When TeO3 [Im-3] is calculated with r2SCAN+rVV10, the net magnetization is 0.0 μ_B/atom.

We ran r2SCAN+rVV10 on AcO [P-3m1] (remark: the magnetic order is undecided) and found that its net magnetization is 0.1 μ_B/atom.